Simulation summary

1. CdI2-type titanium ditelluride: phonons alone in r2SCAN, at 300 K mean free path of electrons at 300 K in r2SCAN 4.6 nm
2. Li3 Se4 Ta1 (space group No. 215): r2SCAN+rVV10 net magnetic moment 0.00 μB per atom
3. Mg1 O6 Sn2 Zn1 (space group No. 146): a calculation of effective masses (r2SCAN on HSE06's structure, without spin-orbit coupling) hole mass in the lightest direction 3.09 mₑ, hole mass in the heaviest direction 3.26 mₑ, holes' distance to the next band at their edge 0.22 eV, electrons' least distance to the next band, among the states near their edge 4.13 eV, holes' least distance to the next band, among the states near their edge 0.06 eV
4. La2Cu2Cd (space group P4/mbm): PBEsol with the coupling to phonons Sommerfeld coefficient γ 18.15 mJ/(mol K²)
5. Be1 P1 (space group No. 139): DFT-r2SCAN density 2.16 g/cm³, energy above competing phases 86 meV/atom, cohesive energy 3.86 eV/atom, states at Fermi level 0.05 per eV per atom
6. ordered PdCd0.5Zn0.5 (space group No. 123): phonons alone in r2SCAN, at 300 K mean free path of electrons at 300 K in r2SCAN 33.9 nm
7. Ge2 Pt2 Zn1 (space group No. 164): DFT-r2SCAN formation energy -0.33 eV per atom
8. Al2 Zn1 (space group No. 164): anisotropic Eliashberg theory in PBEsol superconducting temperature by anisotropic Eliashberg theory 1.1 K
9. Cu2 H2 Pd1 (space group No. 139): DFT-r2SCAN volume 8.8 Å³ per atom
10. Be2 Co1 Pt1 (space group No. 225): DFT-PBEsol resistivity at 300 K 3.0 μΩ cm
11. scrutinyite-type tin dioxide: DFT-r2SCAN mean electron effective mass 0.21 electron masses [experimental value: SnO2 (P42/mnm): electron mass 0.3 m_e (density-of-states)]
12. gamma-silver sulfide iodide: DFT-HSE06 calculated least direct gap 2.00 eV [experimental value: Ag3SI (α, Im-3m): optical gap 1.47 eV (298 K, quenched, photoacoustic spectroscopy)]